Calculated properties

RPBE at r2SCAN's lattice predicts that the Lu–C complex (Lu<sub>Hf</sub>–C<sub>O</sub>) in monoclinic HfO<sub>2</sub> (charge +3, at a 3-fold site of O, C1 symmetry, local vibrational mode: the 2nd highest of 3, an asymmetric O-C-O stretch) (remark: its lab check passed, but had no case like this; the structure may be metastable in r2SCAN) has a harmonic frequency ω of 1133 cm^-1.